Simulation summary

Formula	Symmetry	Functional	Remark	Energy of mixing from Sn3Ge3Se4Te2 and Sn3Ge3S4Te2 in the Cm structure [meV/atom]
Sn3Ge3SeS3Te2	Cm	AM05	doubtful: it includes the strain energy of another functional's geometry	1.797